DFT results

Calculations on polar orthorhombic (Pca21) Hf0.5Zr0.5O2 with Gd on 6.25% of the cation sites, Sc on 6.25% of the cation sites and compensating vacancies on 3.12% of the O sites (stress-free, one quasi-random Hf14Zr14Gd2Sc2O62 cell, single domain, axis 1 the long one and 3 along the polarization as counted from fluorite) with HSE06 hybrid DFT (remark: not checked against measurements; the polar phase is strongly distorted) yield a piezoelectric charge constant d31 of 1.5 pm/V, a piezoelectric charge constant d32 of -1.7 pm/V, a piezoelectric charge constant d15 of 3.8 pm/V and a piezoelectric charge constant d24 of 11.6 pm/V.
Calculations on the polar Pca2₁ phase of ZrO2 with 12.5 cat.% Tm and compensating vacancies on 3.12% of O sites (stress-free, one Zr28Tm4O62 SQS, monodomain, 1 = long axis, 3 = polarization direction with fluorite as the nonpolar reference) with r2SCAN+rVV10 (remark: not checked against measurements) yield a piezoelectric charge constant d31 of 1.8 pm/V, a piezoelectric charge constant d32 of -2.9 pm/V, a piezoelectric charge constant d15 of 2.3 pm/V and a piezoelectric charge constant d24 of 15.0 pm/V.
Calculations on wurtzite GaN with Li on 8.33% of the cation sites and P on 8.33% of the cation sites (stress-free, one quasi-random Ga40Li4P4N48 cell, single domain) with DFT (PBEsol) (remark: the same calculation in r2SCAN+rVV10 missed its lab check) yield a piezoelectric charge constant d31 of -1.5 pm/V and a piezoelectric charge constant d15 of -3.2 pm/V.
With DFT (PBEsol), we obtain for polar orthorhombic (space group No. 29) ZrO2 co-substituted with La (6.25% of cation sites) and Y (6.25% of cation sites) plus compensating O-site vacancies (3.12% of O sites) (stress-free, one Zr28La2Y2O62 SQS, monodomain, 1 = long axis, 3 = polarization direction with fluorite as the nonpolar reference) (remark: not checked against measurements; the polar phase is strongly distorted) a piezoelectric charge constant d31 of 17.0 pm/V, a piezoelectric charge constant d32 of -9.1 pm/V, a piezoelectric charge constant d15 of 8.3 pm/V and a piezoelectric charge constant d24 of 28.2 pm/V.
With DFT (PBEsol), we obtain for polar o-Hf0.5Zr0.5O2 (Pca2_1) with a cation sublattice that is 12.5% W and 6.25% vacant, the vacancies compensating the W (stress-free, one Zr14Hf12W4O64 SQS, monodomain, 1 = long axis, 3 = polarization direction with fluorite as the nonpolar reference) (remark: not checked against measurements; the polar phase is strongly distorted; uncertain, as one strain is very soft) a piezoelectric charge constant d31 of -6.4 pm/V, a piezoelectric charge constant d32 of 0.3 pm/V, a piezoelectric charge constant d15 of -6.8 pm/V and a piezoelectric charge constant d24 of 3.9 pm/V.
Calculations on the polar Pca2₁ phase of Hf0.5Zr0.5O2 with 18.8 cat.% Dy and compensating vacancies on 4.69% of O sites (stress-free, one Hf13Zr13Dy6O61 SQS, monodomain, 1 = long axis, 3 = polarization direction with fluorite as the nonpolar reference) with DFT (PBEsol) (remark: not checked against measurements; the polar phase is strongly distorted; a more distorted form of the stress-free polar phase is lower; uncertain, as one strain is very soft) yield a piezoelectric charge constant d31 of 3.5 pm/V, a piezoelectric charge constant d32 of -1.7 pm/V, a piezoelectric charge constant d15 of 3.5 pm/V and a piezoelectric charge constant d24 of 6.3 pm/V.
Calculations on the polar Pca2₁ phase of ZrO2 with 18.8 cat.% Tm and compensating vacancies on 4.69% of O sites (stress-free, one Zr26Tm6O61 SQS, monodomain, 1 = long axis, 3 = polarization direction with fluorite as the nonpolar reference) with r2SCAN meta-GGA (remark: not checked against measurements; the polar phase is strongly distorted) yield a piezoelectric charge constant d31 of 2.3 pm/V, a piezoelectric charge constant d32 of -3.2 pm/V, a piezoelectric charge constant d15 of 2.8 pm/V and a piezoelectric charge constant d24 of 8.8 pm/V.
Calculations on the polar Pca2₁ phase of ZrO2 with 18.8 cat.% Yb and compensating vacancies on 4.69% of O sites (stress-free, one Zr26Yb6O61 SQS, monodomain, 1 = long axis, 3 = polarization direction with fluorite as the nonpolar reference) with DFT-LDA (remark: not checked against measurements; the polar phase is strongly distorted) yield a piezoelectric charge constant d31 of 4.4 pm/V, a piezoelectric charge constant d32 of -2.4 pm/V, a piezoelectric charge constant d15 of 4.8 pm/V and a piezoelectric charge constant d24 of 9.1 pm/V.
Calculations on Te-alloyed polar Pca2₁ Hf0.5Zr0.5O2 with Te on 12.5% of cation sites (stress-free, one Hf14Zr14Te4O64 SQS, monodomain, 1 = long axis, 3 = polarization direction with fluorite as the nonpolar reference) with DFT-LDA (remark: not checked against measurements) yield a piezoelectric charge constant d31 of -2.3 pm/V, a piezoelectric charge constant d32 of -1.7 pm/V, a piezoelectric charge constant d15 of -3.3 pm/V and a piezoelectric charge constant d24 of 6.8 pm/V.
Calculations on w-ZnO with 8.33% Y and 4.17% compensating vacancies on the cation sublattice (0 GPa, Zn42Y4O48 quasirandom supercell, single configuration, one polar domain) with DFT-LDA (remark: the same calculation in r2SCAN+rVV10 missed its lab check; uncertain, as one strain is very soft) yield a piezoelectric charge constant d31 of -8.6 pm/V and a piezoelectric charge constant d15 of -19.2 pm/V.
With r2SCAN+rVV10, we obtain for polar orthorhombic (Pca21) Hf0.5Zr0.5O2 with Al on 12.5% of the cation sites, Si on 6.25% of the cation sites and compensating vacancies on 3.12% of the O sites (stress-free, one quasi-random Hf13Zr13Al4Si2O62 cell, single domain, axis 1 the long one and 3 along the polarization as counted from fluorite) (remark: not checked against measurements; the polar phase is strongly distorted; uncertain, as one strain is very soft) a piezoelectric charge constant d31 of -13.4 pm/V, a piezoelectric charge constant d32 of -0.7 pm/V, a piezoelectric charge constant d15 of -32.2 pm/V and a piezoelectric charge constant d24 of 25.6 pm/V.
Calculations on the polar Pca2₁ phase of ZrO2 with 18.8 cat.% Al and compensating vacancies on 4.69% of O sites (stress-free, one Zr26Al6O61 SQS, monodomain, 1 = long axis, 3 = polarization direction with fluorite as the nonpolar reference) with DFT (PBEsol) (remark: not checked against measurements; the polar phase is strongly distorted) yield a piezoelectric charge constant d31 of 3.5 pm/V, a piezoelectric charge constant d32 of -4.8 pm/V, a piezoelectric charge constant d15 of 2.9 pm/V and a piezoelectric charge constant d24 of 20.4 pm/V.
Calculations on polar orthorhombic (Pca21) Hf0.5Zr0.5O2 with Y on 18.8% of the cation sites and compensating vacancies on 4.69% of the O sites (stress-free, one quasi-random Hf13Zr13Y6O61 cell, single domain, axis 1 the long one and 3 along the polarization as counted from fluorite) with r2SCAN meta-GGA (remark: not checked against measurements; the polar phase is strongly distorted; a more distorted form of the stress-free polar phase is lower) yield a piezoelectric charge constant d31 of 0.1 pm/V, a piezoelectric charge constant d32 of -1.7 pm/V, a piezoelectric charge constant d15 of 1.2 pm/V and a piezoelectric charge constant d24 of 9.7 pm/V.
With DFT (PBEsol), we obtain for Pca2₁ ZrO2 with La on 12.5% and Ta on 12.5% of the cation sites (stress-free, one Zr24La4Ta4O64 SQS, monodomain, 1 = long axis, 3 = polarization direction with fluorite as the nonpolar reference) (remark: not checked against measurements; the polar phase is strongly distorted; uncertain, as one strain is very soft) a piezoelectric charge constant d31 of -12.2 pm/V, a piezoelectric charge constant d32 of -0.7 pm/V, a piezoelectric charge constant d15 of -41.3 pm/V and a piezoelectric charge constant d24 of 7.8 pm/V.
With r2SCAN meta-GGA, we obtain for 12.5 cat% Y-doped polar orthorhombic ZrO2 (Pca21) with charge-compensating vacancies on 3.12% of the oxygen sites and dopants sequentially filling neighboring cation layers perpendicular to the c axis (zero external stress, Zr28Y4O62 periodic cell, one domain, index 1 for the long axis and 3 for the polar axis, pointing along P relative to fluorite) (remark: not checked against measurements; the polar phase is strongly distorted) a piezoelectric charge constant d31 of 2.6 pm/V, a piezoelectric charge constant d32 of -4.5 pm/V, a piezoelectric charge constant d15 of 1.6 pm/V and a piezoelectric charge constant d24 of 16.1 pm/V.
With HSE06 hybrid DFT, we obtain for wurtzite ZnO with Be on 50% of the cation sites (stress-free, one quasi-random Zn24Be24O48 cell, single domain) (remark: the same calculation in r2SCAN+rVV10 missed its lab check) a piezoelectric charge constant d31 of -1.5 pm/V and a piezoelectric charge constant d15 of -3.3 pm/V.